First-principles data

When PtCuAl3 (P-3m1) is calculated with EAM (force field) (remark: doubtful: it relaxed to a cell whose proportions differ from the given one's by over 8%; without LO-TO splitting), the highest optical phonon frequency at Γ is 328 1/cm.
We ran PW91 on Nb2CN (Pmmn) and found that its D(E) averaged from about 0.2 eV below to about 0.2 eV above EF is 0.416 states/eV per atom.
When intermetallic Ta2W2Mo3 (C2/m) (-0.8% (001) biaxial strain) is calculated with r²SCAN, the longest Ta bond length in the first coordination shell is 2.806 Å and the εzz (z normal to the (001) plane) is 0.928 %.
We ran PET-OMat-S (machine-learned potential) on Mg4GeBr4 (P-43m) and found that its formation energy per atom is -0.81 eV per atom.
We ran PBE+D3(BJ) on Al4Se3S (P3m1) and found that its ρ is 3.302 g/cm³, its average nearest-neighbor distance ⟨dNN⟩ is 2.418 Å, its cell parameter a is 3.684 Å, its c is 16.13 Å and its ⟨dNN⟩ (Al site, 4-fold coordination) is 2.454 Å.
In experiments on SiO2 (P3221), the band gap is 9.0 eV (quartz, approximate). When alpha-quartz SiO2 is calculated with GW (G0W0 from PBE), the calculated bandgap energy is 8.90 eV.
We ran PBE on intermetallic PtFe2 (C2/m) and found that its ρ is 12.66 g/cm³, its average nearest-neighbor distance ⟨dNN⟩ is 2.559 Å, its cell parameter a is 11.43 Å, its length of lattice vector b is 2.700 Å, its c is 5.348 Å and its lattice angle β of the conventional cell is 102.8 degrees.
We ran HSE06 on a sheet of MoSeTe and found that its calculated Eg^dir is 1.755 eV.
When VTaO4 (Cmmm) is calculated with r²SCAN (remark: doubtful: it includes the strain energy of another functional's geometry), the formation energy per atom is -2.88 eV per atom.
We ran PBE on Ni4GeSi3 (R3) (-1.2% axial strain in the [1-100] direction) and found that its atomic volume is 12.0 Å3/atom.
We ran LDA on CdSnS2 (R3m) (+1.5% uniaxial strain along [1-100]) and found that its atomic volume is 25.4 Å3/atom.
When Sr2ZrTiO6 (Fm-3m) is calculated with MACE-MPA-0 (machine-learned potential), the atomic volume is 13.5 Å3/atom.
We ran LAK on molybdenum iron boride (MoFe2B4) (Immm) (-1.5% axial strain in the [001] direction) (remark: doubtful: the cells may be in different spin or electronic states, so their differences needn't come from the stated change) and found that its net magnetic moment μ is 0.39 μ_B/atom.
When GeBiGaS4 (I-4m2) (at 1 GPa) is calculated with PBEsol, the calculated bandgap energy is 0.00 eV.
We ran r²SCAN on barium nickel vanadium oxide (Ba2NiVO6) (Fm-3m) and found that its net magnetic moment μ is 0.10 μ_B/atom.
We ran PBE on titanium hafnium silicide (Ti3HfSi4) (Pmmm) (using the Ti3VSi4 cell parameters) and found that its D(E) averaged from about 0.2 eV below to about 0.2 eV above EF is 0.553 states/eV per atom.